Computed values

We ran LAK on Ag3Sn (#225) (constrained to the Pd3Sn lattice) and found that its density of states N(E) averaged over approximately EF ± 0.2 eV is 0.202 states/eV per atom and its mean Fermi velocity ⟨vF⟩ is 13.49 10⁵ m/s.
We ran v2-sregTM on Ir3Te4 (#166) (-1.6% (11-20) biaxial strain) and found that its density of states N(E) averaged over approximately EF ± 0.2 eV is 0.869 states/eV per atom.